Simulation summary

According to GGA-PBEsol, BaMgBiF in P4/nmm (remark: doubtful) has a hole effective mass mh* harmonically averaged over directions of 0.326 m₀.
At the LMBJ level, Hg2SiSe2S2 in P1 shows a hole effective mass mh* harmonically averaged over directions of 1.054 m₀.
At the GGA-PBEsol level, LaScO3 in P21/m (remark: doubtful) shows a hole effective mass mh* harmonically averaged over directions of 2.281 m₀.
According to HLE16, K2ZrCl2I4 in C2/m (remark: doubtful) has a hole effective mass mh* harmonically averaged over directions of 1.544 m₀.